Computed values

Task: estimate the r²SCAN result for Ba₂Fe₂Rh₂BiAs₃ (space group C2).
Answer: mean distance from the Bi site to its 4 nearest neighbours 2.621 Å